Simulation summary

Formula, Symmetry, Case, Functional, Remark, Result
(2×1) Si0.5Ge0.5(100) with one hydrogen atom chemisorbed on each atom of the surface dimers, -, "etch step (*Si)2SiH2 → the surface without it + SiH2(g) (SiH2 leaving; once the site has reacted with 1 H2), at the Si that starts bonded to H at 1.49, H at 1.49, Si at 2.35 and Si at 2.35 Å, whose 2.35 Å bond breaks, 1.22 nm² cell", r2SCAN+rVV10, one random arrangement of the alloy, zero-point correction to the reaction energy to the separated products -0.19 eV
beta-silicon nitride, -, "Mg(Si)-Si(N) associate, on the N site with 3 Si neighbours at a mean 1.73 Å, net spin 0 μB at charge +1 and 1 μB at charge 0", DD-r2SCAN, such values missed their lab check, "structural relaxation energy of the q = +1 state from the atomic positions of the q = 0 state 0.99 eV; HR factor, q = +1, starting at the q = 0 geometry 22; effective phonon energy ħΩ in charge state +1, along the +1/0 configuration coordinate 38 meV; structural relaxation energy of the q = 0 state from the atomic positions of the q = +1 state 1.04 eV; HR factor, q = 0, starting at the q = +1 geometry 23; effective phonon energy ħΩ in charge state 0, along the +1/0 configuration coordinate 40 meV"
"hydroxylated β-Ga2O3(010), with 5.8 terminal OH and 5.8 bridging OH per nm²", -, "reaction O-H* + Sn(OMe)4 → O-Sn(OMe)3* + MeOH (first ligand exchange), 1.37 nm² cell", RPBE//r2SCAN+rVV10, r2SCAN+rVV10 missed its lab check on barriers; a higher saddle may lie on the way; other bonds change too, barrier height referenced to the adsorbed state 0.39 eV
monoclinic zirconium oxide, -, "Os(Zr), charge +2, spin 1, about C1 symmetry, nucleus: Zr with 7 O at 2.04 to 2.27 Å, 3.46 Å from the atom with the most spin", DD-PBE0 on HSE06 geometries, hardly checked against measurements for such a metal; the isotropic part lacks core polarization, Zr-91 spin-dipolar hyperfine constant A_dip (A∥ = A_iso + 2A_dip) -1.03 MHz
interstitial Co atom in sp²-bonded a-BN, -, "charge +2, Fermi level at mid-gap, mean over cells' lowest sites", DD-PBE0 on r2SCAN geometries, not checked against measurements; the glass is a bond-switching model; the glass settled further in some cells, solution energy relative to a free Co atom -2.28 eV
diffusion of the pair of substitutional Cl and a vacancy on Ru sites along the Σ3 (112)[1-10] symmetric tilt grain boundary in CsCl-type RuAl, -, -, r2SCAN, not checked against measurements, "ΔE_seg (reference: same defect in bulk RuAl, negative = segregation favored) -1.52 eV"
gallium(III) nitride, -, "As(N)-Li(Ga) associate, charge -1, spin 1/2, about C3v symmetry, nucleus: As with 3 Ga at 2.30 Å and 1 Li at 2.39 Å, part of the defect and with the most spin", PBEsol on HSE06 geometries, the isotropic part lacks core polarization; in a test radical the isotropic part was over 25% off the all-electron value, "⁷⁵As isotropic hyperfine coupling constant a_iso 562 MHz; b(⁷⁵As) (anisotropic hf term, A∥ = a + 2b) 151 MHz"
reaction AlH* → Al* + H* on Al/Cu-terminated η2-CuAl(001) (axes b < c < a), -, -, RPBE//rev-vdW-DF2, -, activation energy from the adsorbed reactant 0.63 eV
aqueous oxidation of the Si-Si bond of SiH2-SiH2 in the ring SiH2(SiH2)5 (a cluster model of amorphous silicon) by H2O2, -, "3 further explicit waters, etchant at 1 mol/L, multistep oxidation", ωB97M-V/SMD//B3LYP-D4, this method missed its lab check, "G(reactant complex) − G(separated reactants) at 25 °C 29.5 kJ/mol; relative Gibbs energy of the intermediate adduct (25 °C, separated reactants taken as zero) 107.0 kJ/mol; G(TS2) − G(separated reactants) for Si–O bond making, Si–Si and O–O bond breaking and H transfer at 25 °C 128.7 kJ/mol; Gibbs free energy of the product complex relative to the separated reactants at 25 °C -453.5 kJ/mol"
hexagonal tungsten carbide, P-6m2, "WC-type structure, under a constant hydrostatic tension of 2 GPa, in tension along [2-1-10], other stresses relaxed, stress and strain counted from the hydrostatic state", r2SCAN, -, strain perpendicular to both the pulling direction and [0001] at 30% axial extension -11.1 %
a bilayer of GaSe-type Ga2SeTe (Se-Ga-Ga-Te from the bottom) on GaSe-type Ga2SeTe (Te-Ga-Ga-Se from the bottom) midway between AbbA BaaB and AbbA CbbC stacking, -, "sites lettered from the bottom, anions in capitals", r2SCAN+rVV10, not checked against measurements, E − E(AbbA BaaB) 15.38 meV per unit cell; interlayer distance between facing atomic planes 3.372 Å
wurtzite AlN, P63mc, "Ga on Al's site next to interstitial H, charge 0, spin 1/2, about Cs symmetry, nucleus: Al with 4 N at 1.88 to 1.90 Å, 3.97 Å from the atom with the most spin, mean of 2 alike", r2SCAN on HSE06 geometries, this charge is never the stable one, ²⁷Al nuclear quadrupole coupling constant (NQCC) 1.76 MHz; spin density integrated over the atom's Voronoi cell 0.011 electrons
"hydroxylated α-cristobalite SiO2(101) (single silanols, 4.9 OH/nm²)", -, "band of the O-H stretch of weakly hydrogen-bonded OH bonded to Si (the lower in wavenumber of 2 such; one mode per cell) at the reacting site before the step O-H* + BCl3 → O-BCl2* + HCl, 1.6 nm² cell", PBEsol, such values missed their lab check in r2SCAN+rVV10, harmonic vibrational wavenumber ν̃ 3493 cm-1
Y at the fcc Cu Σ13 (320)[001] symmetric tilt boundary, -, "substituting on the most open Cu site, one solute atom per 0.69 nm²", r2SCAN, this method missed its lab check, segregation energy relative to a substitutional site in bulk Cu (negative = favorable segregation) -1.82 eV
Ta-doped Σ7 (321)[-111] symmetric tilt grain boundary in fcc Ir, -, one solute atom per 0.83 nm², PBEsol, only its sign in r2SCAN was checked against measurements, "Δ(2γ_int) per solute atom in the Rice-Wang model, solute in the as-cleaved position (negative = embrittling) 0.24 eV"
"indium zinc oxide (amorphous, 1 In per 1 Zn)", -, "Zn atom (bonded to 4 O; 3.71 Å from the defect) at interstitial H (charge +1; as a hydroxyl; nearest metals In at 2.6 Å, In at 2.7 Å, In at 2.7 Å, In at 2.8 Å and In at 2.9 Å)", r2SCAN, such values missed their lab check; a learned potential made the glass, ⁶⁷Zn quadrupole coupling constant (C_Q) 15.3 MHz; EFG tensor asymmetry 0.80
MgO, Fm-3m, "N on O's site next to a vacancy of O, charge 0, spin 1/2, about C2v symmetry, nucleus: O with 6 Mg at 2.08 to 2.14 Å, 2.08 Å from the atom with the most spin, mean of 2 alike", r2SCAN on HSE06 geometries, -, nuclear quadrupole coupling constant of ¹⁷O -0.60 MHz; spin density integrated over the atom's Voronoi cell 0.020 electrons
(10-10) LaCl3, -, "reaction La* + Cl* + HNMe2(g) → La(NMe2)* + HCl(g) at a top La atom (originally bonded to 8 Cl), 1.96 nm² cell", ωB97M-V//r2SCAN+rVV10, not checked against measurements, ΔE_rxn for the ligand-uptake step 1.47 eV
amorphous InGaZnO_x (In/Ga/Zn molar ratio 2/3/1), -, "H atom (neighbours Zn at 1.60 Å (which has 3 O), Zn at 1.77 Å (4 O); nearest O at 2.74 and 2.78 Å) at interstitial H (charge -1; as H on metal; nearest metals Zn at 1.6 Å, Zn at 1.8 Å, In at 2.6 Å, Ga at 3.1 Å and Ga at 3.4 Å)", LAK on r2SCAN geometries, "such values missed their lab check, which had only other elements; a learned potential made the glass; usually not the lowest form at this charge; includes a lasting rearrangement of the glass", ²H NMR quadrupolar coupling parameter C_Q 0.055 MHz; EFG tensor asymmetry 0.66
amorphous InGaZnO_x (In/Ga/Zn molar ratio 1/1/4), -, "Zn atom (with a share of the trapped electrons; neighbours O at 1.98, 2.04 and 2.07 Å; nearest metal Zn at 2.60 Å; 1.57 Å from the defect) at an O vacancy (charge 0; the missing O was bonded to 4 Zn; nearest metals Zn at 1.6 Å, Zn at 1.9 Å, Zn at 1.9 Å, Zn at 3.0 Å and In at 3.6 Å)", LAK on r2SCAN geometries, such values missed their lab check; a learned potential made the glass, ⁶⁷Zn quadrupole coupling constant (C_Q) 14.4 MHz; EFG tensor asymmetry 0.81
the gas-phase ligand exchange WH3Br2 + BH3 → WH4Br + BH2Br, -, -, ωB97M-V//ωB97X-D3(BJ), not checked against measurements; strong spin-orbit coupling is left out, enthalpy change of the reaction at 298 K 66.4 kJ/mol; Gibbs free energy of reaction at 100 °C and 1 bar 58.8 kJ/mol; Gibbs free energy of reaction at 200 °C and 1 bar 56.5 kJ/mol; Gibbs free energy of reaction at 300 °C and 1 bar 54.1 kJ/mol; Gibbs free energy of reaction at 400 °C and 1 bar 51.6 kJ/mol
HZO, Pc, "W(Hf)-H(i) associate, polar orthorhombic phase, Hf and Zr in alternate (001) planes, charge +1, spin 1, about C1 symmetry, nucleus: H with 1 O at 0.97 Å, 1 W at 2.41 Å and 1 Zr at 2.41 Å, part of the defect, 2.41 Å from the atom with the most spin", PBEsol on HSE06 geometries, -, isotropic hyperfine constant a of the ¹H nucleus 5.45 MHz; ¹H anisotropic hyperfine constant b (A∥ = a + 2b) 4.27 MHz; spin density integrated over the atom's Voronoi cell 0.018 electrons
cubic zirconium monocarbide, Fm-3m, "niobium diffusing by the vacancy mechanism, on Zr's site, paired with a vacancy of Zr", r2SCAN, "not checked against measurements; a lower path may be missing; may be too low, as another hop didn't converge; activation energies built on it missed their lab check", "Em (3D) 5.49 eV; highest transition-state energy among the impurity hops, referenced to the ground-state impurity–vacancy complex 5.49 eV"
the gas-phase protolysis SiHF2N(CH3)2 + HF → SiF3N(CH3)2 + H2, -, -, transition-state theory with Eckart tunneling on r2SCAN-D4//ωB97X-D3(BJ), the same calculation in ωB97M-V missed its lab check on rates, log10 k_HPL at 100 °C (k in cm³/molecule/s) -25.6; log10 k_HPL at 200 °C (k in cm³/molecule/s) -23.1; log10 k_HPL at 300 °C (k in cm³/molecule/s) -21.4; log10 k_HPL at 400 °C (k in cm³/molecule/s) -20.2